Computed values

Formula & Space group & System & Method & Theoretical band gap E$_g$ [eV] \\
\hline
ZrSnS$_3$Se & P3m1, trigonal & at 4.5 GPa & GW (G0W0 from PBE) & 0.78 \\
Sc$_2$AlP$_3$ & P$\bar{6}$m2, hexagonal & at 2.5 GPa & DFT (r2SCAN) & 0.00 \\
V4Al2CO & P-3m1 & - & DFT (PBE) & 0.00 \\
YGe$_2$InTe$_5$ & P3m1, trigonal & - & HSE06@PBE & 0.47 \\